r²SCAN predicts that a Ga atom (bonded to 4 O; 3.54 Å from the defect) at an O vacancy holding two H (charge 0; as two H on metals; the missing O was bonded to 1 In and 2 Ga; nearest metals Ga at 2.0 Å, Ga at 2.0 Å, In at 2.4 Å, Zn at 2.9 Å and Zn at 3.0 Å) in amorphous InGaZnO4 (remark: not checked against measurements; a learned potential made the glass; with the core hole its sign may differ) has an initial-state Ga 1s core-level shift (CLS) from the mean Ga binding energy in the defect-free film of 0.18 eV and a Ga 1s binding energy shift in the initial-state approximation, relative to the same atom without the defect of 0.04 eV.